Calculated properties

## amorphous La2Hf2O7, reaction Hf-O + HF → Hf-F + H-O of one molecule with one Hf-O bond, at one 2.3 Å bond picked as typical, with the attacked Hf bonded to 7 O, and the leaving O to 3 Hf and 2 La at angles of 80°, 93°, 99° and 159° to the bond, in the product
r2SCAN+rVV10 results
remark: a learned potential made the glass; other bonds change too; the molecule falls apart with no barrier; the attacked bond doesn't fully break
Bader charge of the attacked Hf: 2.64 e
Bader charge of the leaving O: -1.37 e
Bader charge of the molecule's F: -0.80 e
Bader charge of the transferred H: 0.62 e

## In-Ga-O in the amorphous phase (In:Ga at. ratio 3:1), O atom (bonded to 4 In at 2.07 to 2.36 Å), defect-free, melt-quenched sample 8
HSE06 on r2SCAN geometries results
remark: such values missed their lab check; a learned potential made the glass
quadrupole coupling C_Q of ¹⁷O: -1.65 MHz

## monoclinic ZrO₂ (P2₁/c), defect pair of calcium incorporated on the zirconium sublattice and nitrogen incorporated on the oxygen sublattice, charge +2, spin 1/2, on the O site with 3 Zr at a mean 2.09 Å, about C1 symmetry, nucleus: O with 1 N at 1.33 Å, 2 Zr at 2.22 to 2.49 Å and 1 Ca at 2.30 Å, 1.33 Å from the atom with the most spin
PBEsol on HSE06 geometries results
isotropic ¹⁷O hyperfine coupling a: -7.84 MHz
axial ¹⁷O hyperfine coupling b (A∥ = a + 2b): -32.0 MHz
quadrupole coupling eQVzz/h of ¹⁷O: -10.9 MHz
net spin on the atom (in its Voronoi cell): 0.186 electrons

## pristine Mo(110), band of the symmetric C-H stretch of CH2 bonded to C and Zn (one mode per cell) at the reacting site after the step ZnEt2 → ZnEt* + Et*, 1.1 nm² surface cell
r2SCAN+rVV10 results
remark: the product may have lower forms
mean length of the stretching bonds: 1.097 Å
Cartesian force constant between the bond's two atoms (along the bond): 29.0 eV/Å²

## EtOH adsorbed on hydroxylated tetragonal SrTiO3(001), SrO-ended, with 3.3 OH that bridge two Sr and 3.3 lattice OH per nm², coverage 0.83 per nm², reacted: split into C2H5O (on Sr) and H (on O), 1 O-H bond opened
RPBE-D3//r2SCAN+rVV10 results
remark: not checked against measurements; the real surface's reconstruction is left out; the surface is metastable, as it has a lower form; other products may be lower
reactive adsorption energy from the gas (negative if exothermic): -1.09 eV

## amorphous InGaZnO4, O atom (neighbours Zn at 2.03 Å (which has 4 O), Zn at 2.14 Å (4 O), In at 2.16 Å (5 O), In at 2.18 Å (6 O); 2.6 Å from the defect) at an O vacancy holding one H (charge -1; as H on metal; the missing O was bonded to 3 In and 1 Zn; nearest metals In at 2.1 Å, In at 2.1 Å, In at 2.4 Å, Zn at 2.4 Å and Zn at 3.0 Å)
HSE06 ΔSCF on r2SCAN geometries results
remark: not checked against measurements; a learned potential made the glass; it may ionize in a larger cell; metals trap two of the electrons, and in HSE06 such forms are almost never as stable as charge +1; without the cell's charged background, about 0.2 eV higher per unit of positive charge
core-level O 1s binding-energy shift (relative to its element's mean in the defect-free film): -0.92 eV

## rutile TiO₂ (P4₂/mnm), iridium incorporated on the titanium sublattice, M_tot = 3 μ_B at q = +2, M_tot = 2 μ_B at q = +1
r²SCAN results
remark: depends on the cell's size; the host also self-traps holes; such energies were too low in their lab check
vertical photoionization energy (hole release from charge +2): 1.30 eV

## a-In₂O₃, O atom (bonded to 4 In; 3.36 Å from the defect) (the lower in coupling of 2 such) at an O vacancy with one H 2.1 Å away (charge -1; as H on metal; the missing O was bonded to 3 In; the metals nearest to the vacant site are In at 1.6 Å, In at 1.8 Å, In at 2.1 Å, In at 3.6 Å and In at 3.8 Å)
HSE06 on r2SCAN geometries results
remark: such values missed their lab check; a learned potential made the glass; it may ionize in a larger cell; metals trap two of the electrons, and in HSE06 such forms are almost never as stable as charge +1
quadrupole coupling C_Q of ¹⁷O: -2.07 MHz

## pristine W(110), band of the bend of CH bonded to two C and W (mixed with the C-C stretch of CH bonded to two C and W; the 4th highest in wavenumber of 7 such; 2 modes per cell) at the reacting site after the step aniline → NHPh* + H* (aniline dissociates at a bond to H), 1.1 nm² surface cell
GGA-PBEsol results
remark: such values missed their lab check in r2SCAN+rVV10; the product may have lower forms
harmonic wavenumber (intensity-weighted mean): 932 cm-1

## In adatom on free-standing penta-PdSe₂ monolayer
rev-vdW-DF2 results
remark: such values missed their lab check
transition level above valence band (+1/0): 0.73 eV
transition level below conduction band (+1/0): 0.66 eV
transition level relative to the vacuum level (+1/0): -4.87 eV
transition level above valence band (0/-1): 1.28 eV
transition level below conduction band (0/-1): 0.11 eV
transition level relative to the vacuum level (0/-1): -4.32 eV

## substitutional yttrium on an hafnium site in a-Hf₄₁Si₁₁N₄₈, averaged over sites
RPBE on r2SCAN geometries results
remark: not checked against measurements; a learned potential made the glass
substitution energy (against bulk Y and bulk Hf): -0.20 eV

## bare Ru(0001) surface, surface Ru atom (bonded to 9 Ru, and to N of the adsorbate; 0.2 Å above the adsorbate-free surface's top heavy atom) beside intact adsorbed Hf(NEt2)4, coverage 0.63 × 10¹⁴ cm⁻²
r2SCAN ΔSCF on r2SCAN+rVV10 geometries results
remark: its lab check passed, but had no case like this
core-level Ru 3d5/2 binding energy (from the Fermi level, calibrated to one measured line): 279.76 eV
core-level Ru 3d5/2 binding-energy shift (relative to the substrate's own line): -0.24 eV
initial-state part of the Ru 3d5/2 shift (relative to the substrate's own line): -0.20 eV
final-state (screening) part of the Ru 3d5/2 shift (relative to the substrate's own line): -0.04 eV

## cubic TaC (Fm3̄m), Ar bound to the Ta vacancy, Ar with 6 C and 12 Ta neighbors
r²SCAN results
shortest Ar-C distance: 2.44 Å
shortest Ar-Ta distance: 3.15 Å
distance of Ar from the nearest ideal Ta site (a vacated one): 0.00 Å

## amorphous Si₄₀O₇₀ (SiOₓ, x = 1.75), one N2 molecule, at one cell's bottleneck, in a ring of 7 Si and 6 O atoms, centred 2.13 Å from the nearest atom of the undisturbed glass, closest contact N to O 2.56 Å
transition-state theory on r2SCAN+rVV10 results
remark: not checked against measurements; the glass is a bond-switching model; uncertain by an order of magnitude or more; a real film may be far more permeable
log10 of the permeability in mol/(m s Pa) (that cell's, dilute gas, 25 °C): -36.2
log10 of the permeability in mol/(m s Pa) (that cell's, dilute gas, 200 °C): -28.5
log10 of the permeability in mol/(m s Pa) (that cell's, dilute gas, 400 °C): -24.5
log10 of the permeability in mol/(m s Pa) (that cell's, dilute gas, 900 °C): -20.4

## diamond-cubic Ge (Fd-3m), C on Ge's site next to C on Ge's site, net spin 0 μB at charge 0 and 1 μB at charge -1
HISS results
remark: the pair isn't bound at some charges
mass-weighted displacement ΔQ between the charge states (0/-1): 9.50 amu^½ Å
largest displacement of an atom between the charge states (0/-1): 1.02 Å

## monoclinic HfO₂ (P2₁/c), defect pair of scandium incorporated on the hafnium sublattice and an oxygen vacancy, charge 0, spin 1/2, on the O site with 3 Hf at a mean 2.08 Å, about C1 symmetry, nucleus: Hf with 6 O at 2.03 to 2.22 Å, with the most spin
r2SCAN on HSE06 geometries results
remark: hardly checked against measurements for such a metal; the orbital term is left out, and may be large; the isotropic part lacks core polarization
isotropic ¹⁷⁷Hf hyperfine coupling a: 179 MHz
axial ¹⁷⁷Hf hyperfine coupling b (A∥ = a + 2b): 12.8 MHz